Computed values

rVV10 gives C₈H₂F₄O₄ (C2/m) (at 4.5 GPa) an average volume per atom of 9.8 Å3/atom. r2SCAN predicts that Cd₅Hg₂Te₇ (R3m) has an average volume per atom of 35.4 Å3/atom. PBEsol gives Ga₂Al₂BAs₅ (P1) (P1 order with 53% unlike pairs) (remark: doubtful: it relaxed to a cell whose proportions differ from the given one's by over 8%) an average volume per atom of 20.9 Å3/atom. SevenNet-0+D3(BJ) (machine-learned potential) gives LiHg₂TlS₄ (I-42m) an average volume per atom of 24.5 Å3/atom.